| Formula | Case | Method | Remark | Result |
|---|---|---|---|---|
| amorphous In-Zn mixed oxide with a molar In-to-Zn ratio of 1:3 | Zn atom (bonded to 4 O at 1.95 to 2.01 Å) (the lower in coupling of 2 such), defect-free, quenched sample 5 | LAK on r2SCAN geometries | such values missed their lab check; a learned potential made the glass | quadrupole coupling C_Q of ⁶⁷Zn 13.1 MHz |
| amorphous Ga-Zn oxide (Ga:Zn = 1:1) | Zn atom (bonded to 4 O; 3.71 Å from the defect) at an O vacancy holding one H (charge +1; as H on metal; the missing O was bonded to 1 Ga and 3 Zn; nearest metals Zn at 1.9 Å, Zn at 1.9 Å, Ga at 2.0 Å, Zn at 2.4 Å and Zn at 3.7 Å) | LAK on r2SCAN geometries | such values missed their lab check; a learned potential made the glass | quadrupole coupling C_Q of ⁶⁷Zn 33.2 MHz |
| amorphous In-Zn mixed oxide with a molar In-to-Zn ratio of 1:5 | Zn atom (bonded to 4 O; 3.58 Å from the defect) at an O vacancy (charge +2; the missing O was bonded to 4 Zn; nearest metals Zn at 1.9 Å, Zn at 2.0 Å, Zn at 2.1 Å, Zn at 2.9 Å and Zn at 3.3 Å) | r2SCAN | such values missed their lab check; a learned potential made the glass | quadrupole coupling C_Q of ⁶⁷Zn -18.7 MHz; field-gradient asymmetry η 0.67 |
| amorphous Ga-Zn oxide (Ga:Zn = 1:5) | Zn atom (bonded to 4 O at 1.91 to 2.00 Å), defect-free, quenched sample 3 | r2SCAN with semicore states | such values missed their lab check; a learned potential made the glass | quadrupole coupling C_Q of ⁶⁷Zn 24.9 MHz |
| amorphous In-Zn oxide (In:Zn = 1:2) | Zn atom (bonded to 4 O; 2.65 Å from the defect) at interstitial H (charge -1; as a hydroxyl; nearest metals Zn at 2.5 Å, Zn at 2.6 Å, Zn at 2.7 Å, Zn at 2.8 Å and Zn at 2.9 Å) | r2SCAN | such values missed their lab check; a learned potential made the glass; it may ionize in a larger cell; metals trap two of the electrons, and in HSE06 such forms are almost never as stable as charge +1; includes a lasting rearrangement of the glass | quadrupole coupling C_Q of ⁶⁷Zn 26.8 MHz; field-gradient asymmetry η 0.46 |
| amorphous In-Ga-Zn oxide (In:Ga:Zn = 1:3:6) | Zn atom (neighbours O at 1.93, 2.01 and 2.09 Å; H at 1.63 Å; nearest metal In at 3.14 Å; 1.63 Å from the defect) at an O vacancy holding one H (charge -1; as H on metal; the missing O was bonded to 4 Zn; nearest metals Zn at 1.6 Å, Zn at 1.8 Å, Zn at 1.8 Å, Zn at 2.3 Å and Zn at 3.1 Å) | HSE06 on r2SCAN geometries | such values missed their lab check; a learned potential made the glass; metals trap two of the electrons, and in HSE06 such forms are almost never as stable as charge +1 | quadrupole coupling C_Q of ⁶⁷Zn -13.4 MHz; field-gradient asymmetry η 0.42 |
| amorphous Ga-Zn mixed oxide with a molar Ga-to-Zn ratio of 1:2 | Zn atom (bonded to 4 O; 2.56 Å from the defect) at an O vacancy (charge +2; the missing O was bonded to 1 Ga and 2 Zn; nearest metals Zn at 1.9 Å, Ga at 2.2 Å, Zn at 2.6 Å, Ga at 3.2 Å and Ga at 3.9 Å) | HSE06 on r2SCAN geometries | such values missed their lab check; a learned potential made the glass; includes a lasting rearrangement of the glass | quadrupole coupling C_Q of ⁶⁷Zn -30.5 MHz |
| amorphous In-Zn oxide (In:Zn = 1:1) | Zn atom (bonded to 4 O at 1.84 to 2.06 Å), defect-free, quenched sample 5 | LAK on r2SCAN geometries | such values missed their lab check; a learned potential made the glass | quadrupole coupling C_Q of ⁶⁷Zn -27.7 MHz |